First-principles data

| compound | symmetry | system | theory | calculated band gap Eg [eV] |
|---|---|---|---|---|
| tetragonal HfGeSe4 | #88 | +2.4% strain along [100], no Poisson relaxation | SCAN+rVV10 | 0.0 |
| rhombohedral Ag3AuS2 | #166 | - | LC-ωPBE | 7.1 |
| monoclinic Sb3GaS4Te2 | #8 | - | HSE06 | 0.0 |
| tetragonal KTaAs2 | #122 | (001) in-plane biaxial strain of +1.6%, no out-of-plane cell relaxation | r2SCAN+SOC | 0.7 |